isolated Ir(ads) at step B (triangular microfacet) of Rh(111) by transition-state theory on PBEsol (remark: the same calculation in r2SCAN+rVV10 missed its lab check on barriers; the adatom is metastable, as it's lower once it enters or rearranges the surface) → rate per path of hopping on the terrace (25 °C) 5.5e+07 s⁻¹, rate per path of hopping on the terrace (100 °C) 4.6e+08 s⁻¹, rate per path of hopping on the terrace (250 °C) 5.1e+09 s⁻¹, rate per path of hopping on the terrace (400 °C) 1.9e+10 s⁻¹
homoepitaxial Cu adatom at a close-packed step of Cu(100), Ag solute atoms sitting in every other site of the step edge by transition-state theory on r²SCAN+rVV10 (remark: this method missed its lab check on barriers; the adatom is metastable, as it's lower once it enters or rearranges the surface; the added element's arrangement is assumed) → rate per path of hopping on the terrace (25 °C) 110 s⁻¹, rate per path of hopping on the terrace (100 °C) 14000 s⁻¹, rate per path of hopping on the terrace (250 °C) 3.7e+06 s⁻¹, rate per path of hopping on the terrace (400 °C) 8e+07 s⁻¹
single Ir adatom at an Sb-substituted B-type step of Ir(111), with every second edge atom replaced by Sb by transition-state theory on PBEsol with r²SCAN+rVV10's prefactor (remark: the same calculation in r2SCAN+rVV10 missed its lab check on barriers; the adatom is metastable, as it's lower once it enters or rearranges the surface; the added element's arrangement is assumed) → rate per path of hopping on the terrace (25 °C) 5.4e+06 s⁻¹, rate per path of hopping on the terrace (100 °C) 7.2e+07 s⁻¹, rate per path of hopping on the terrace (250 °C) 1.4e+09 s⁻¹, rate per path of hopping on the terrace (400 °C) 7.2e+09 s⁻¹
single Ru adatom at an A step (with a square microfacet) of Co(0001) by transition-state theory on RPBE (remark: the same calculation in r2SCAN+rVV10 missed its lab check on barriers) → rate per path of hopping on the terrace (25 °C) 5.4e+10 s⁻¹